Simulation summary

AsS in P63/mmc, at 4.5 GPa; HSE06+D3(BJ) (remark: doubtful); avg. Fermi velocity v$_{F}$ 10.97 10⁵ m/s